Compound; Case; Theory; Remark; ¹⁷O a_iso [MHz]; ¹⁷O hyperfine principal value (smallest in magnitude) [MHz]; ¹⁷O hyperfine principal value (intermediate in magnitude) [MHz]; ¹⁷O hyperfine tensor eigenvalue of greatest magnitude [MHz]
amorphous InGaZnO4 cooled from the melt at 270 K/ps; "O atom (neighbours Ga at 1.90 Å (which has 5 O), Ga at 2.00 Å (5 O), In at 2.16 Å (4 O); 3.54 Å from the defect) at an O vacancy holding one H (charge 0; as H on metal; the missing O was bonded to 2 In and 1 Ga; nearest metals In at 2.0 Å, Zn at 2.2 Å, Zn at 2.6 Å, Zn at 2.7 Å and Ga at 2.9 Å)"; HSE06 on r²SCAN geometries; "not checked against measurements; a learned potential made the glass; it may ionize in a larger cell"; -66.5; -55.4; -55.8; -88.2